We ran r2SCAN meta-GGA on Sn substituting for C (site 2 of 2) in 4H-SiC (P63mc) (1 in 36) and found that its lattice constant a is 3.110 Å, its lattice constant c is 10.19 Å, its mean distance from the doped site to its 4 nearest neighbours is 2.282 Å and its change in volume per atom is 3.268 %. We ran rVV10 on a Ta-for-vanadium substitution (Ta$_\text{V}$) (site 1 of 2) in V$_{2}$W$_{2}$S$_{7}$Se (#1) (1 out of 4) and found that its lattice constant a is 3.255 Å, its lattice constant b is 5.634 Å, its lattice constant c is 12.80 Å, its mean distance from the doped site to its 6 nearest neighbours is 2.460 Å and its change in volume per atom is 1.733 %.